Computed values

formula & case & method & remark & Rh-N bond length in the transition state (breaking bond) [Å] & N-H separation at the saddle point for the nascent bond [Å] & ν$_{imag}$ of the transition state (magnitude, slab frozen) [cm^-1] & q$_{ads}$(TS), net Bader charge [e] & ZPE correction to E$_{a}$,fwd [eV] \\
\hline
the reaction Rh(Me-amd)(CO)2* + H* → Rh(CO)2* + HMe-amd* on Rh(111) & HMe-amd: N,N'-dimethylacetamidine, Me-amd: N,N'-dimethylacetamidinate & rev-vdW-DF2 & DFT didn't follow the whole path & 3.35 & 1.50 & 868 & -0.38 & -0.04 \\